We ran PBEsol on hexagonal CoIr2Zn [P-6m2] and found that its largest atomic moment is 1.88 μB, its magnetisation is 0.57 T, its size of the spin polarisation at Fermi level is 2 % and its lead of parallel spins over the best other order is 18 meV per magnetic atom.
We ran r²SCAN on monoclinic Fe3CoAs4 [P21/m] and found that its largest atomic moment is 1.97 μB, its magnetisation is 0.00 T, its size of the spin polarisation at Fermi level is 0.0 % and its lead of parallel spins over the best other order is -75 meV per magnetic atom.
When tetragonal Sr2GeTcO6 [P4/mmm] is calculated with r²SCAN, the largest atomic moment is 1.41 μB, the magnetisation is 0.00 T, the size of the spin polarisation at Fermi level is 0.0 % and the lead of parallel spins over the best other order is -526 meV per magnetic atom.
We ran r²SCAN on cubic Cs2YbHgF6 [Fm-3m] and found that its largest atomic moment is 0.80 μB.